DFT results

DD-RSH-CAM gives F in an interstitial position in ferroelectric lithium metaniobate (No. 161) (remark: this charge state isn't settled) a dNN(F–Li) at q = +7 of 1.94 Å, a dNN(F–Li) at q = +6 of 1.92 Å, a dNN(F–Li) at q = -1 of 1.79 Å and a dNN(F–Li) at q = -3 of 1.83 Å.